Computed values

[r2SCAN] Sr4Al6O12S in I-43m: density ρ = 3.07 g/cc, formation energy with respect to competing phases = 9 meV per atom, crystal binding energy relative to isolated atoms = 6.10 eV atom⁻¹
[r2SCAN] K2Ac3Te4 in P-3m1: magnetic moment per atom = 0.00 μB/atom
[r2SCAN] rhombohedral AlBO3 in R-3: formation energy from the elements = -2.76 eV atom⁻¹
[evGW0] monoclinic CsSb3F10 in C2/m: calculated band gap E_g = 4.04 eV